Relaxed structures from a DFT study of these cases:
- an O vacancy with added H and OH near the interface of HfO2/SiO2 on Si(001)
- an O vacancy near the interface of HfO2/SiO2 on Si(001)

They can include metastable forms and reference structures, such as a clean host or a free molecule. Learned potentials proposed many of the starting structures, and made any amorphous part.

A periodic cell (H6Hf33O130Si122), relaxed in r2SCAN:
291
Lattice="10.8885 0 0 0 10.8885 0 1.0762 -0.3654 37.9438" pbc="T T T"
O 2.852 2.742 0.127
O 8.316 8.124 0.178
Si 9.462 9.277 0.244
Si 4.034 3.865 0.27
Si 1.592 1.743 0.404
Si 2.006 7.056 0.36
Si 4.103 9.395 0.392
Si 7.2 6.98 0.478
Si 7.512 1.805 0.551
Si 9.181 3.585 0.581
Si 0.243 8.156 1.518
Si 2.827 0.059 1.589
Si 5.675 2.79 1.631
Si 8.487 0.03 1.696
Si 3.032 5.474 1.704
Si 5.632 8.206 1.72
Si 0.1 2.777 1.835
Si 8.31 5.393 1.773
Si 4.27 1.388 2.949
Si 1.56 4.17 3.05
Si 9.786 6.804 2.969
Si 1.529 9.541 2.974
Si 7.032 9.585 3.023
Si 6.926 4.114 3.135
Si 4.343 6.816 3.109
Si 9.783 1.306 3.175
Si 2.927 2.748 4.349
Si 8.406 8.176 4.338
Si 5.625 0.04 4.359
Si 8.345 2.717 4.419
Si 0.212 5.503 4.417
Si 2.91 8.201 4.364
Si 0.256 -0.043 4.47
Si 5.646 5.477 4.511
Si 9.729 4.105 5.75
Si 4.281 9.557 5.739
Si 1.606 1.383 5.761
Si 6.973 1.376 5.76
Si 4.248 4.09 5.776
Si 7.063 6.848 5.774
Si 1.563 6.859 5.759
Si 9.731 9.506 5.769
Si 2.946 0.032 7.139
Si 8.352 0.002 7.083
Si 0.209 2.738 7.099
Si 5.629 2.743 7.12
Si 2.906 5.482 7.106
Si 8.39 5.463 7.141
Si 5.668 8.204 7.099
Si 11.089 8.172 7.142
Si 9.705 1.371 8.435
Si 4.302 6.825 8.445
Si 4.309 1.389 8.508
Si 1.555 4.122 8.46
Si 6.99 4.102 8.477
Si 9.739 6.822 8.519
Si 1.561 9.545 8.479
Si 7.019 9.557 8.482
Si 11.032 -0.003 9.801
Si 8.333 2.705 9.813
Si 2.942 2.796 9.814
Si 5.638 5.473 9.838
Si 2.976 8.2 9.809
Si 5.685 0.029 9.855
Si 11.098 5.451 9.856
Si 8.358 8.19 9.861
Si 1.541 1.391 11.045
Si 9.68 4.07 11.148
Si 4.305 4.127 11.244
Si 1.629 6.826 11.151
Si 6.963 6.848 11.214
Si 4.352 9.539 11.197
Si 9.68 9.565 11.25
Si 7.031 1.355 11.267
Si 2.937 0.092 12.373
Si 11.047 2.664 12.418
Si 8.32 5.445 12.505
Si 11.168 8.205 12.464
Si 5.65 2.726 12.605
Si 2.964 5.532 12.6
Si 8.283 -0.051 12.722
Si 5.697 8.229 12.669
Si 1.505 4.065 13.698
Si 9.833 6.774 13.73
Si 1.653 9.615 13.739
Si 9.768 1.33 13.908
Si 4.222 1.354 13.885
Si 7.003 4.09 13.979
Si 4.243 6.952 14.053
Si 6.972 9.498 14.263
H 9.024 7.725 14.554
Si 2.59 2.542 15.049
Si 10.919 5.207 15.057
Si 0.532 0.196 15.159
Si 8.721 2.971 15.177
H 7.959 6.583 15.177
Si 3.259 8.81 15.239
Si 5.031 10.483 15.207
Si 5.8 5.692 15.269
O 1.547 1.405 15.6
O 9.794 4.136 15.656
O 7.169 6.643 15.758
H 0.784 5.861 16.148
O 3.047 3.351 16.389
O 8.185 2.199 16.514
H 5.27 0.068 16.601
Si 7.223 8.344 16.601
O 11.167 10.271 16.566
O 5.154 5.431 16.735
O 2.445 8.666 16.69
O 8.783 8.08 17.136
Si 1.246 9.384 17.543
Si 2.594 3.395 17.943
O 6.482 3.544 17.898
Si 7.874 2.719 18.016
O 10.044 5.927 18.037
O 1.074 3.995 18.08
Si 5.33 4.65 18.138
O 11.182 8.281 18.247
Si 9.764 7.505 18.288
O 9.235 3.481 18.503
O 2.689 1.91 18.551
O 3.834 4.223 18.622
Si 10.512 4.501 18.67
O 1.935 10.284 18.699
O 7.478 1.503 18.979
O 5.966 5.569 19.309
Si 2.075 0.786 19.521
O 9.021 7.699 19.741
O 0.586 1.333 19.905
O 6.719 10.074 20.011
O 10.735 4.73 20.245
Si 7.566 0.558 20.276
O 9.163 0.278 20.466
Si 6.399 5.189 20.829
O 2.952 0.601 20.863
Si 10.425 1.058 21.077
O 7.845 4.538 21.101
Si 9.204 7.991 21.319
Hf 6.016 8.796 21.317
O 5.287 4.16 21.447
O 6.397 6.659 21.533
O 7.095 1.231 21.66
O 3.255 5.765 21.675
O 10.348 8.985 21.664
O 10.046 2.428 21.935
Hf 9.729 4.471 21.858
O 4.165 8.231 21.899
O 7.85 8.563 22.12
O 2.85 3.15 22.168
Si 3.889 4.37 22.201
O 9.35 6.584 22.168
O 1.559 7.718 22.155
O 11.105 0.306 22.344
Si 3.019 7.194 22.382
O 5.42 10.27 22.582
Hf 3.148 1.047 22.782
O 11.3 4.821 23.168
Hf 0.717 9.251 23.156
O 2.613 9.968 23.291
Hf 7.575 6.632 23.377
Hf 6.587 0.85 23.543
O 4.903 1.95 23.585
O 1.611 1.825 23.763
O 6.468 4.997 23.837
O 3.843 4.598 23.86
Hf 10.45 1.548 23.977
O 8.42 1.973 24.028
O 8.862 4.855 23.985
O 3.346 7.209 24.057
O 5.878 7.607 24.074
Hf 4.451 9.197 24.138
Hf 1.853 3.837 24.197
Hf 10.43 6.042 24.747
O 11.471 7.835 24.675
O 10.649 10.605 24.743
O 8.731 7.456 24.817
O 6.227 10.147 24.902
Hf 7.506 3.6 25.032
Hf 5.037 5.915 25.004
O 3.723 0.335 25.078
O 11.005 3.075 25.276
O 1.379 5.485 25.485
O 6.579 1.669 25.553
Hf 4.54 2.194 25.728
O 2.723 3.019 25.922
O 5.587 4.006 25.95
Hf 2.16 7.32 26.026
O 3.718 8.773 26.04
O 6.703 6.266 26.337
O 3.758 6.022 26.523
O 8.607 9.772 26.535
O 9.796 5.997 26.625
Hf 6.825 -0.244 26.766
Hf 8.299 7.587 26.806
Hf 10.525 10.422 26.802
O 1.459 0.776 26.86
O 7.997 3.755 26.923
O 1.283 9.121 26.881
Hf 3.024 10.474 26.917
O 9.926 1.453 27.042
Hf 0.943 2.715 27.175
O 4.692 0.897 27.367
O 6.495 8.818 27.566
Hf 6.511 4.914 27.908
O 9.973 7.947 28.037
O 1.95 6.907 28.085
O 7.267 1.132 28.201
O 10.391 3.911 28.215
O 2.239 3.795 28.335
Hf 8.879 2.493 28.389
O 4.903 3.676 28.477
Hf 3.382 5.472 28.509
O 8.025 6.17 28.563
Hf 9.958 5.852 28.762
O 5.226 6.393 28.859
O 2.774 9.72 28.879
O 10.621 10.336 28.882
Hf 0.836 8.512 28.988
Hf 5.596 1.88 29.212
O 0.924 1.867 29.355
O 7.299 3.466 29.413
Hf 5.762 8.333 29.397
O 5.409 10.488 29.671
O 3.726 1.508 29.906
O 11.073 6.934 30.123
Hf 2.354 2.97 30.212
O 9.278 1.881 30.284
O 2.903 5.114 30.394
O 7.379 8.206 30.372
Hf 3.605 10.366 30.531
Hf 10.898 0.49 30.595
O 9.534 4.667 30.744
O 4.402 8.473 30.898
O 0.918 9.362 30.894
O 5.848 2.501 31.244
Hf 7.925 3.244 31.403
O 1.94 0.859 31.611
O 1.05 3.688 31.662
Si 7.707 8.402 31.941
Si 10.572 4.505 31.963
O 3.497 3.379 32.079
O 7.065 4.929 32.073
Hf 11.16 7.866 32.143
O 9.168 7.84 32.204
O 9.877 0.091 32.283
O 2.389 7.212 32.263
O 7.458 9.95 32.314
Si 4.827 2.596 32.517
Hf 2.509 5.184 32.468
O 7.802 1.705 32.633
O 11.23 5.814 32.63
O 3.203 9.837 32.706
O 6.495 7.589 32.757
Si 8.403 0.244 32.925
O 4.255 1.113 32.889
O 4.717 5.943 32.948
Si 2.74 0.474 32.999
Hf 4.05 7.952 32.962
O 9.747 3.594 33.064
Si 6.367 5.936 33.092
O 5.438 3.315 33.847
O 11.191 8.724 33.928
O 1.915 0.778 34.317
O 2.428 5.199 34.428
O 8.252 0.064 34.548
O 7.178 5.833 34.504
Si 9.971 3.44 34.725
O 3.406 7.619 34.819
O 11.497 2.886 35.06
O 9.249 7.469 35.234
O 3.477 2.542 35.323
O 8.775 2.513 35.254
O 9.629 4.916 35.278
Si 1.945 1.961 35.437
Si 5.104 2.799 35.373
Si 2.431 6.456 35.442
Si 10.745 8.142 35.357
O 6.187 1.569 35.524
Si 8.476 6.062 35.466
Si 7.8 1.242 35.556
O 11.812 6.986 35.732
O 5.432 3.814 36.609
O 10.796 9.233 36.591
O 1.85 1.276 36.903
O 2.859 5.887 36.905
O 7.853 6 36.965
O 8.149 0.78 37.054
H 5.828 9.6 37.124
H 10.743 3.639 37.195
O 4.098 7.893 37.861

A periodic cell (H6Hf33O130Si122), relaxed in r2SCAN:
291
Lattice="10.8885 0 0 0 10.8885 0 1.0762 -0.3654 37.9438" pbc="T T T"
O 2.851 2.731 0.123
O 8.313 8.114 0.175
Si 9.459 9.268 0.244
Si 4.032 3.855 0.269
Si 1.589 1.734 0.401
Si 2.001 7.047 0.356
Si 4.098 9.386 0.396
Si 7.51 1.798 0.548
Si 7.197 6.971 0.477
Si 9.179 3.579 0.584
Si 0.239 8.146 1.521
Si 2.822 0.05 1.593
Si 5.672 2.78 1.633
Si 8.482 0.021 1.694
Si 3.026 5.463 1.701
Si 5.628 8.195 1.721
Si 0.098 2.766 1.835
Si 8.305 5.385 1.777
Si 4.267 1.377 2.955
Si 9.781 6.795 2.976
Si 1.524 9.53 2.979
Si 7.029 9.574 3.024
Si 6.922 4.103 3.14
Si 1.557 4.16 3.051
Si 4.338 6.804 3.11
Si 9.779 1.296 3.175
Si 8.4 8.168 4.346
Si 5.624 0.027 4.363
Si 2.924 2.739 4.355
Si 8.343 2.706 4.423
Si 0.209 5.49 4.421
Si 2.907 8.189 4.368
Si 5.64 5.466 4.516
Si 0.251 10.836 4.475
Si 4.28 9.543 5.744
Si 1.601 1.373 5.767
Si 6.974 1.362 5.765
Si 4.244 4.08 5.785
Si 9.728 4.092 5.756
Si 1.561 6.846 5.765
Si 7.055 6.838 5.781
Si 9.726 9.499 5.779
Si 2.944 0.019 7.14
Si 8.352 -0.003 7.101
Si 0.208 2.726 7.112
Si 5.628 2.727 7.122
Si 2.9 5.469 7.118
Si 8.386 5.452 7.142
Si 5.66 8.191 7.116
Si 11.085 8.159 7.146
Si 4.304 1.377 8.511
Si 9.711 1.362 8.46
Si 1.551 4.111 8.479
Si 6.992 4.084 8.475
Si 4.291 6.809 8.466
Si 9.734 6.808 8.523
Si 1.56 9.533 8.479
Si 7.017 9.546 8.494
Si 11.047 -0.021 9.817
Si 8.342 2.715 9.832
Si 2.942 2.778 9.828
Si 5.637 5.442 9.84
Si 2.949 8.184 9.825
Si 5.68 0.022 9.862
Si 11.085 5.44 9.871
Si 8.36 8.178 9.868
Si 1.547 1.378 11.073
Si 9.67 4.087 11.194
Si 1.589 6.825 11.179
Si 6.973 6.811 11.202
Si 4.33 9.534 11.193
Si 7.025 1.365 11.262
Si 4.307 4.103 11.258
Si 9.701 9.537 11.26
Si 2.94 0.075 12.412
Si 11.044 2.654 12.434
Si 11.12 8.159 12.55
Si 5.669 2.725 12.64
Si 2.947 5.515 12.582
Si 8.314 5.465 12.572
Si 5.655 8.163 12.612
Si 8.312 -0.031 12.68
Si 1.513 4.054 13.7
Si 1.639 9.597 13.768
Si 4.272 1.312 13.919
Si 9.777 1.317 13.932
Si 9.725 6.816 13.896
Si 6.997 4.113 14.026
Si 4.227 6.91 14.039
Si 6.968 9.465 14.11
Si 2.623 2.534 15.047
Si 10.918 5.192 15.066
Si 0.544 0.185 15.204
Si 8.722 2.965 15.186
Si 3.272 8.773 15.226
H 9.679 9.486 15.176
Si 5.09 10.397 15.227
Si 5.787 5.721 15.311
Si 8.71 8.359 15.347
O 1.56 1.416 15.57
O 9.829 4.09 15.677
O 7.011 6.749 15.813
H 0.819 5.819 16.151
O 3.052 3.332 16.402
O 8.176 2.181 16.516
H 5.379 -0.066 16.628
O 5.069 5.38 16.741
O 2.514 8.652 16.71
O 11.295 10.35 16.68
H 7.025 6.909 16.764
O 8.85 8.056 16.999
Si 1.328 9.364 17.585
Si 2.575 3.344 17.948
O 6.463 3.531 17.887
Si 7.854 2.705 18.011
O 10.038 5.907 18
O 1.056 3.947 18.078
Si 5.285 4.606 18.138
Si 9.796 7.499 18.203
O 11.234 8.238 18.211
O 2.665 1.845 18.527
O 9.211 3.47 18.508
Si 10.498 4.483 18.649
O 3.809 4.157 18.661
O 2.019 10.192 18.795
O 7.444 1.494 18.974
O 5.935 5.555 19.286
Si 2.092 0.74 19.545
O 9.016 7.733 19.637
O 0.587 1.26 19.9
O 6.674 10.065 19.991
O 10.728 4.733 20.22
Si 7.539 0.541 20.262
O 9.137 0.258 20.436
Si 6.386 5.188 20.807
O 2.969 0.62 20.89
Si 10.4 1.031 21.057
O 7.831 4.535 21.077
Si 9.205 7.992 21.23
Hf 6.001 8.807 21.331
O 5.284 4.159 21.441
O 6.385 6.666 21.498
O 10.372 8.959 21.59
O 7.088 1.206 21.655
O 3.258 5.766 21.665
Hf 9.721 4.464 21.829
O 10.036 2.417 21.897
O 4.145 8.24 21.876
O 9.33 6.581 22.083
O 7.865 8.57 22.06
O 2.849 3.154 22.184
Si 3.89 4.375 22.2
O 1.549 7.699 22.156
O 11.047 0.283 22.344
Si 3.015 7.193 22.371
O 5.39 10.289 22.585
Hf 3.158 1.046 22.806
O 11.292 4.816 23.147
Hf 0.695 9.239 23.13
Hf 7.587 6.642 23.33
O 2.587 9.962 23.292
Hf 6.582 0.857 23.545
O 4.911 1.974 23.593
O 1.589 1.818 23.741
O 6.47 5.018 23.817
O 3.841 4.615 23.856
Hf 10.436 1.545 23.96
O 8.41 1.991 24.007
O 8.86 4.869 23.95
O 3.349 7.219 24.047
O 5.882 7.627 24.027
Hf 4.437 9.204 24.132
Hf 1.847 3.834 24.177
Hf 10.43 6.036 24.733
O 11.461 7.833 24.664
O 10.633 10.606 24.736
O 8.73 7.456 24.787
O 6.222 10.153 24.897
Hf 7.504 3.615 25.012
Hf 5.043 5.936 24.983
O 3.72 0.346 25.058
O 10.998 3.08 25.261
O 1.381 5.487 25.467
O 6.585 1.677 25.554
Hf 4.547 2.209 25.732
O 2.719 3.015 25.901
O 5.59 4.021 25.928
Hf 2.156 7.322 26.011
O 3.717 8.779 26.033
O 6.699 6.28 26.321
O 3.761 6.03 26.506
O 8.602 9.772 26.523
O 9.789 5.999 26.607
Hf 6.819 -0.241 26.762
O 1.454 0.779 26.847
Hf 8.298 7.591 26.783
Hf 10.52 10.424 26.79
O 7.996 3.763 26.905
O 1.281 9.124 26.868
Hf 3.019 10.479 26.906
O 9.922 1.456 27.033
Hf 0.936 2.718 27.158
O 4.692 0.891 27.355
O 6.493 8.819 27.557
Hf 6.508 4.919 27.889
O 9.973 7.948 28.018
O 1.945 6.907 28.069
O 7.266 1.135 28.196
O 10.388 3.917 28.201
O 2.238 3.794 28.317
Hf 8.874 2.5 28.377
O 4.903 3.667 28.444
Hf 3.377 5.473 28.49
O 8.021 6.177 28.545
Hf 9.953 5.858 28.749
O 5.222 6.389 28.846
O 2.77 9.726 28.866
O 10.617 10.337 28.872
Hf 0.833 8.515 28.976
Hf 5.596 1.882 29.205
O 0.921 1.87 29.343
O 7.295 3.474 29.401
Hf 5.76 8.33 29.387
O 5.407 10.489 29.661
O 3.724 1.511 29.893
O 11.068 6.939 30.11
Hf 2.351 2.973 30.199
O 9.276 1.887 30.271
O 2.904 5.114 30.377
O 7.375 8.203 30.365
Hf 3.603 10.368 30.52
Hf 10.895 0.493 30.583
O 9.531 4.672 30.734
O 4.398 8.474 30.885
O 0.917 9.365 30.883
O 5.844 2.507 31.234
Hf 7.923 3.249 31.392
O 1.938 0.862 31.6
O 1.048 3.693 31.648
Si 7.704 8.405 31.934
Si 10.569 4.509 31.953
O 3.494 3.382 32.067
O 7.064 4.932 32.067
Hf 11.158 7.871 32.135
O 9.166 7.843 32.195
O 9.874 0.094 32.271
O 2.388 7.215 32.252
O 7.455 9.953 32.303
Si 4.824 2.6 32.508
Hf 2.507 5.187 32.455
O 7.8 1.708 32.62
O 11.228 5.818 32.618
O 3.201 9.839 32.694
O 6.493 7.592 32.752
Si 8.4 0.248 32.914
O 4.252 1.116 32.876
O 4.715 5.945 32.937
Si 2.737 0.477 32.988
Hf 4.048 7.955 32.954
O 9.748 3.596 33.054
Si 6.365 5.939 33.086
O 5.433 3.316 33.84
O 11.186 8.723 33.923
O 1.913 0.779 34.307
O 2.427 5.2 34.415
O 8.251 0.066 34.537
O 7.174 5.834 34.499
Si 9.969 3.44 34.717
O 3.403 7.618 34.809
O 11.495 2.884 35.055
O 8.773 2.513 35.243
O 9.245 7.467 35.229
O 3.474 2.54 35.317
O 9.627 4.915 35.27
Si 1.943 1.959 35.432
Si 5.101 2.797 35.368
Si 2.429 6.454 35.434
Si 10.742 8.14 35.352
Si 7.799 1.242 35.548
O 6.185 1.568 35.513
Si 8.473 6.061 35.462
O 11.81 6.982 35.72
O 5.429 3.807 36.607
O 10.794 9.225 36.59
O 1.849 1.271 36.896
O 2.856 5.885 36.896
O 8.148 0.781 37.047
O 7.852 5.993 36.962
H 5.824 9.593 37.129
H 10.741 3.637 37.198
O 4.093 7.885 37.862

A periodic cell (H6Hf33O130Si122, charge +1, net moment 1 μB), relaxed in r2SCAN:
291
Lattice="10.8885 0 0 0 10.8885 0 1.0762 -0.3654 37.9438" pbc="T T T"
O 2.815 2.773 0.134
O 8.271 8.16 0.179
Si 9.429 9.301 0.231
Si 4.003 3.889 0.261
Si 1.558 1.768 0.394
Si 1.965 7.075 0.351
Si 4.053 9.424 0.371
Si 7.482 1.834 0.539
Si 7.166 7.004 0.461
Si 9.145 3.619 0.568
Si 0.2 8.177 1.51
Si 2.786 0.086 1.58
Si 5.64 2.813 1.621
Si 8.452 0.057 1.682
Si 2.997 5.499 1.694
Si 5.585 8.231 1.69
Si 0.059 2.803 1.819
Si 8.268 5.421 1.765
Si 4.226 1.416 2.937
Si 1.514 4.201 3.03
Si 9.736 6.835 2.962
Si 1.481 9.57 2.961
Si 6.981 9.614 2.991
Si 6.881 4.144 3.125
Si 4.299 6.851 3.092
Si 9.739 1.339 3.161
Si 5.579 0.063 4.336
Si 2.876 2.778 4.33
Si 2.861 8.23 4.347
Si 8.342 8.211 4.316
Si 8.299 2.747 4.404
Si 0.164 5.529 4.399
Si 0.207 -0.011 4.456
Si 5.596 5.511 4.496
Si 1.55 1.421 5.746
Si 6.921 1.403 5.734
Si 9.68 4.138 5.734
Si 1.509 6.889 5.737
Si 9.663 9.545 5.742
Si 4.229 9.589 5.719
Si 4.191 4.125 5.753
Si 7.002 6.89 5.761
Si 8.299 0.046 7.071
Si 2.891 0.064 7.111
Si 5.572 2.768 7.083
Si 11.045 2.777 7.093
Si 2.845 5.51 7.086
Si 8.334 5.501 7.112
Si 5.599 8.241 7.097
Si 11.013 8.2 7.1
Si 9.648 1.419 8.432
Si 6.93 4.132 8.427
Si 4.22 6.855 8.436
Si 1.475 9.582 8.419
Si 4.245 1.431 8.478
Si 1.499 4.164 8.46
Si 9.681 6.851 8.495
Si 6.961 9.603 8.464
Si 10.991 0.036 9.773
Si 5.623 0.085 9.828
Si 2.888 2.829 9.805
Si 8.28 2.785 9.796
Si 5.572 5.475 9.791
Si 2.828 8.217 9.763
Si 8.303 8.226 9.827
Si 11.03 5.49 9.857
Si 1.481 1.435 11.04
Si 6.912 6.842 11.135
Si 4.202 9.589 11.069
Si 6.951 1.462 11.23
Si 9.617 4.136 11.178
Si 4.248 4.162 11.236
Si 1.506 6.875 11.193
Si 9.644 9.595 11.204
Si 2.885 0.131 12.354
Si 10.984 2.693 12.426
Si 5.493 8.175 12.435
Si 8.264 5.534 12.543
Si 8.272 0.054 12.591
Si 5.608 2.816 12.649
Si 2.878 5.545 12.58
Si 11.043 8.255 12.552
Si 1.45 4.083 13.716
Si 1.61 9.665 13.737
Si 6.73 9.596 13.756
Si 9.721 1.344 13.929
Si 4.195 1.368 13.875
Si 9.661 6.884 13.9
Si 7.001 4.189 14.038
Si 4.169 6.972 14.004
Si 2.561 2.546 15.067
Si 10.867 5.245 15.076
Si 5.04 10.448 15.146
Si 0.505 0.209 15.198
Si 8.699 2.993 15.212
Si 3.231 8.83 15.195
Si 5.793 5.844 15.258
O 1.494 1.439 15.639
Si 8.499 8.019 15.61
H 8.385 9.495 15.598
O 9.778 4.149 15.686
O 6.933 7.155 15.854
H 0.756 5.893 16.155
O 3.121 3.313 16.387
H 5.491 -0.058 16.516
O 8.214 2.174 16.536
O 11.177 10.235 16.588
O 2.488 8.685 16.675
O 5.273 5.531 16.768
H 6.79 7.154 16.818
O 8.942 7.758 17.154
Si 1.296 9.375 17.565
O 6.6 3.599 17.884
Si 2.709 3.329 17.959
Si 7.939 2.689 18.054
O 1.183 3.882 18.111
Si 5.426 4.67 18.147
O 10.249 5.804 18.151
O 11.292 8.228 18.272
Si 9.935 7.363 18.37
O 9.34 3.378 18.534
O 2.833 1.852 18.574
O 3.941 4.199 18.591
O 1.984 10.279 18.705
Si 10.643 4.356 18.758
O 7.463 1.494 19.004
O 6.034 5.601 19.317
Si 2.161 0.764 19.559
O 9.115 7.632 19.751
O 0.68 1.341 19.93
O 6.782 10.025 20.012
Si 7.626 0.516 20.282
O 10.859 4.573 20.325
O 9.24 0.281 20.395
Si 6.465 5.191 20.843
O 3.029 0.552 20.892
Si 10.485 1.04 21.076
O 7.91 4.522 21.074
Si 9.272 7.96 21.335
O 5.345 4.16 21.438
Hf 6.07 8.795 21.377
O 6.471 6.656 21.546
O 10.42 8.961 21.638
O 7.188 1.155 21.687
O 3.303 5.741 21.676
O 4.212 8.204 21.847
Hf 9.769 4.428 21.907
O 10.075 2.387 21.952
O 7.929 8.55 22.132
O 2.926 3.117 22.17
Si 3.947 4.352 22.206
O 9.41 6.554 22.181
O 1.611 7.694 22.156
O 11.143 0.275 22.344
Si 3.076 7.179 22.374
O 5.441 10.273 22.61
Hf 3.22 1.025 22.816
O 11.348 4.796 23.186
Hf 0.769 9.227 23.159
O 2.661 9.939 23.304
Hf 7.635 6.631 23.402
Hf 6.646 0.833 23.579
O 4.973 1.948 23.606
O 1.658 1.804 23.758
O 6.52 4.995 23.833
O 3.893 4.587 23.862
Hf 10.498 1.522 23.987
O 8.466 1.967 24.045
O 8.911 4.84 24
O 3.408 7.206 24.051
O 5.929 7.615 24.057
Hf 1.905 3.815 24.208
Hf 4.489 9.194 24.172
O 11.526 7.813 24.678
O 10.69 10.579 24.746
Hf 10.484 6.024 24.767
O 8.792 7.451 24.831
O 6.274 10.136 24.922
Hf 7.548 3.59 25.044
Hf 5.084 5.911 25
O 3.769 0.328 25.076
O 11.054 3.055 25.278
O 1.433 5.467 25.496
O 6.632 1.656 25.581
Hf 4.591 2.189 25.751
O 2.77 3 25.927
O 5.632 4.001 25.943
Hf 2.206 7.306 26.037
O 3.762 8.765 26.06
O 6.748 6.259 26.327
O 3.81 6.015 26.523
O 8.643 9.763 26.548
O 9.844 5.984 26.638
Hf 6.862 -0.255 26.795
Hf 8.34 7.582 26.821
Hf 10.561 10.411 26.811
O 1.493 0.765 26.857
O 8.038 3.751 26.931
O 1.321 9.109 26.886
Hf 3.055 10.468 26.93
O 9.957 1.443 27.045
Hf 0.975 2.703 27.185
O 4.729 0.88 27.375
O 6.533 8.8 27.576
Hf 6.548 4.91 27.909
O 10.011 7.939 28.043
O 1.994 6.898 28.09
O 7.303 1.121 28.223
O 10.427 3.901 28.222
O 2.275 3.78 28.338
Hf 8.914 2.483 28.399
O 4.939 3.66 28.456
Hf 3.419 5.455 28.512
O 8.059 6.168 28.561
Hf 9.992 5.84 28.773
O 5.262 6.376 28.863
O 2.801 9.72 28.885
O 10.653 10.327 28.885
Hf 0.872 8.503 28.994
Hf 5.627 1.876 29.221
O 0.949 1.854 29.351
O 7.327 3.461 29.415
Hf 5.786 8.32 29.403
O 5.439 10.479 29.673
O 3.755 1.505 29.908
O 11.108 6.924 30.127
Hf 2.373 2.959 30.218
O 9.309 1.881 30.294
O 2.934 5.103 30.393
O 7.403 8.196 30.374
Hf 3.637 10.364 30.537
Hf 10.921 0.481 30.601
O 9.552 4.672 30.738
O 4.42 8.466 30.899
O 0.937 9.357 30.898
O 5.864 2.506 31.246
Hf 7.945 3.244 31.407
O 1.961 0.859 31.608
O 1.062 3.688 31.657
Si 7.724 8.394 31.945
Si 10.587 4.507 31.959
O 3.504 3.37 32.084
O 7.076 4.927 32.067
Hf 11.175 7.863 32.145
O 9.182 7.827 32.209
O 9.892 0.085 32.286
O 2.403 7.21 32.264
O 7.474 9.942 32.317
Si 4.84 2.596 32.516
Hf 2.524 5.183 32.466
O 7.814 1.699 32.629
O 11.244 5.811 32.634
O 3.221 9.836 32.707
O 6.504 7.584 32.755
Si 8.416 0.239 32.924
O 4.274 1.11 32.891
O 4.723 5.938 32.944
Si 2.757 0.473 32.998
Hf 4.063 7.95 32.964
O 9.75 3.597 33.053
Si 6.373 5.932 33.084
O 5.443 3.323 33.846
O 11.198 8.731 33.926
O 1.921 0.779 34.31
O 2.43 5.199 34.428
O 8.255 0.067 34.549
O 7.18 5.828 34.498
Si 9.967 3.445 34.715
O 3.412 7.617 34.82
O 11.492 2.889 35.052
O 8.769 2.522 35.247
O 9.248 7.474 35.23
O 3.473 2.546 35.321
O 9.631 4.921 35.27
Si 10.743 8.15 35.35
Si 1.94 1.967 35.424
Si 5.098 2.807 35.367
Si 2.427 6.459 35.436
Si 7.793 1.251 35.544
O 6.18 1.578 35.521
Si 8.477 6.066 35.455
O 11.812 6.996 35.732
O 5.416 3.823 36.606
O 10.781 9.244 36.584
O 1.831 1.287 36.893
O 2.843 5.89 36.906
O 8.132 0.796 37.05
O 7.846 6.006 36.953
H 5.771 9.632 37.102
H 10.716 3.682 37.189
O 4.037 7.928 37.855
